Calculated properties

atomic O adsorbed on Ru(0001) precovered with 1.3 dmpd per nm² (1.59 nm² cell, dmpd: 2,4-dimethylpentadienyl) was studied in r2SCAN+rVV10//rev-vdW-DF2 (remark: the same calculation in rev-vdW-DF2 missed its lab check on clean surfaces; the clean surface's cell may differ in width), where its change in adsorption energy relative to the clean surface (positive = weaker binding) equals 0.05 eV.
atomic oxygen adsorbed on the Mo(110) surface at a cyclopentadienyl precoverage of 2.3 nm⁻² (slab area 1.75 × 10⁻¹⁴ cm² per cell) was studied in RPBE//rev-vdW-DF2 (remark: the same calculation in rev-vdW-DF2 missed its lab check on clean surfaces; the clean surface's cell may differ in width), where its change in adsorption energy relative to the clean surface (positive = weaker binding) equals 0.11 eV.